DFT results

With HSE06 on r2SCAN+rVV10 geometries, we obtain for rock salt-type GaN:Er (8.33% of cations) (zero pressure, one Ga44Er4N48 SQS) (remark: not checked against measurements; 4f levels left out) a highest filled level relative to the wurtzite phase's (aligned at the anions) of 0.37 eV and a lowest empty level relative to the wurtzite phase's (aligned at the anions) of -1.01 eV. With HSE06 on r2SCAN+rVV10 geometries, we obtain for rock salt GaN with Ca on 4.17% of the cation sites and Si on 4.17% of the cation sites (stress-free, one quasi-random Ga44Ca2Si2N48 cell) (remark: not checked against measurements) a highest filled level relative to the wurtzite phase's (aligned at the anions) of 0.16 eV and a lowest empty level relative to the wurtzite phase's (aligned at the anions) of -1.25 eV.